Computed values

## gaseous Zn(OH)(acac), name: (acetylacetonato)(hydroxo)zinc
ωB97X-D3(BJ) results
Hirshfeld charge q(Zn): 0.58 e
charge on the hydroxy group from Hirshfeld population analysis: -0.34 e
sum of Hirshfeld atomic charges over the acetylacetonate ligand: -0.24 e

## gaseous Zn(acac)⁺, singlet, cation of: (acetylacetonato)zinc
ωB97X-D3(BJ) results
Hirshfeld charge q(Zn): 0.92 e
sum of Hirshfeld atomic charges over the acetylacetonate ligand: 0.08 e

## gaseous Zn(CH2Ph)Cl, name: (benzyl)chlorozinc
ωB97X-D3(BJ) results
Hirshfeld charge q(Zn): 0.51 e
Hirshfeld charge on the benzyl ligand: -0.19 e
Hirshfeld charge q(Cl): -0.32 e

## gaseous ZnEt(NEtMe)⁺, doublet, cation of: ethyl(ethylmethylamido)zinc
ωB97X-D3(BJ) results
Hirshfeld charge q(Zn): 0.60 e
Hirshfeld charge on the ethyl group: -0.07 e
q_Hirshfeld(NEtMe): 0.47 e
spin population (Hirshfeld) of the zinc atom: 0.04
spin population (Hirshfeld) of the ethyl fragment: -0.01
integrated Hirshfeld spin density on the ethylmethylamido ligand: 0.96

## gaseous ZnCl2(NHMe2)⁻, doublet, anion of: dichloro(dimethylamine)zinc
ωB97X-D3(BJ) results
Hirshfeld charge q(Zn): 0.04 e
partial charge per Cl atom (Hirshfeld): -0.51 e
Hirshfeld charge on the dimethylamine ligand: -0.02 e
spin population (Hirshfeld) of the zinc atom: 0.76
unpaired spin population on each chlorine from Hirshfeld analysis: 0.07
Hirshfeld spin population on the dimethylamine ligand: 0.1

## gaseous Zn(nPr), name: propylzinc
ωB97X-D3(BJ) results
Hirshfeld charge q(Zn): 0.20 e
Hirshfeld charge on the propyl ligand: -0.20 e
spin population (Hirshfeld) of the zinc atom: 0.71
Hirshfeld spin population on the propyl ligand: 0.29

## gaseous ZnCl2(py), name: dichloro(pyridine)zinc
ωB97X-D3(BJ) results
Hirshfeld charge q(Zn): 0.47 e
partial charge per Cl atom (Hirshfeld): -0.35 e
Hirshfeld charge on the pyridine ligand: 0.24 e

## gaseous ZnEt2(py), name: diethyl(pyridine)zinc
ωB97X-D3(BJ) results
Hirshfeld charge q(Zn): 0.41 e
net Hirshfeld charge on each C2H5 ligand: -0.30 e
Hirshfeld charge on the pyridine ligand: 0.18 e

## gaseous Zn(OH)2⁺, doublet, cation of: dihydroxozinc
ωB97X-D3(BJ) results
Hirshfeld charge q(Zn): 0.85 e
lowest net charge (Hirshfeld) on an individual hydroxido ligand: -0.15 e
maximum Hirshfeld charge among the hydroxo ligands: 0.29 e
spin population (Hirshfeld) of the zinc atom: 0.02
lowest Hirshfeld fragment spin population of a hydroxo (OH) ligand: 0.09
highest Hirshfeld fragment spin population among the hydroxido ligands: 0.88

## gaseous ZnEt2(AsH3), name: (arsine)diethylzinc
ωB97X-D3(BJ) results
Hirshfeld charge q(Zn): 0.41 e
net Hirshfeld charge on each C2H5 ligand: -0.27 e
Hirshfeld charge on the arsine ligand: 0.12 e

## gaseous Zn(SH)2⁻, doublet, anion of: bis(sulfanyl)zinc
ωB97X-D3(BJ) results
Hirshfeld charge q(Zn): -0.05 e
charge per SH group (Hirshfeld): -0.47 e
spin population (Hirshfeld) of the zinc atom: 0.77
Hirshfeld spin population on each sulfanyl ligand: 0.10

## gaseous ZnEt2(OMe2)⁺, doublet, cation of: (dimethyl ether)diethylzinc
ωB97X-D3(BJ) results
Hirshfeld charge q(Zn): 0.54 e
least positive Hirshfeld charge on one ethyl ligand: -0.04 e
most positive Hirshfeld charge on one ethyl ligand: 0.18 e
Hirshfeld charge on the dimethyl ether ligand: 0.31 e
spin population (Hirshfeld) of the zinc atom: 0.11
lowest Hirshfeld spin population on one ethyl ligand: 0.22

## gaseous Zn(allyl)Cl⁻, doublet, anion of: (allyl)chlorozinc
ωB97X-D3(BJ) results
Hirshfeld charge q(Zn): 0.02 e
allyl Hirshfeld charge: -0.50 e
Hirshfeld charge q(Cl): -0.52 e
spin population (Hirshfeld) of the zinc atom: 0.74
Hirshfeld spin population on the allyl ligand: 0.18
spin population (Hirshfeld) of the chlorine atom: 0.07

## gaseous ZnMe(CH2SiMe3)⁺, doublet, cation of: methyl(trimethylsilylmethyl)zinc
ωB97X-D3(BJ) results
Hirshfeld charge q(Zn): 0.59 e
charge on the methyl ligand from Hirshfeld population analysis: -0.05 e
Hirshfeld charge on the trimethylsilylmethyl ligand: 0.46 e
spin population (Hirshfeld) of the zinc atom: 0.10
CH3 spin population (Hirshfeld): 0.13
Hirshfeld spin population on the trimethylsilylmethyl ligand: 0.78

## gaseous Zn(NHtBu)2⁻, doublet, anion of: bis(tert-butylamido)zinc
ωB97X-D3(BJ) results
remark: the ion is at best metastable
Hirshfeld charge q(Zn): 0.08 e
least positive Hirshfeld charge on one tert-butylamido ligand: -0.55 e
most positive Hirshfeld charge on one tert-butylamido ligand: -0.53 e
spin population (Hirshfeld) of the zinc atom: 0.69
lowest Hirshfeld spin population on one tert-butylamido ligand: 0.11
highest Hirshfeld spin population on one tert-butylamido ligand: 0.19

## gaseous Zn(EtCp), name: (ethylcyclopentadienyl)zinc
ωB97X-D3(BJ) results
Hirshfeld charge q(Zn): 0.24 e
Hirshfeld fragment charge q(EtCp): -0.24 e
spin population (Hirshfeld) of the zinc atom: 0.88
Hirshfeld spin population on the ethylcyclopentadienyl ligand: 0.12